Calculated properties

DFT-r2SCAN predicts that a C dangling bond (backed by three Si, a C adatom over a second-layer C) with added H near the interface of SiO2 on the polar faces of 4H-SiC (model 2) (0.4 Å from interface 1 on the amorphous SiO2 side, Si-face (0001) 4H-SiC/SiO2 interface) (remark: one site in one model; a metastable level in HSE06; a lower structure may be missing; the defect moves or rebonds away from this site; the same calculation in HSE06 missed its lab check) has a +2/+1 trap level above the valence band edge of 4H-SiC of 1.01 eV.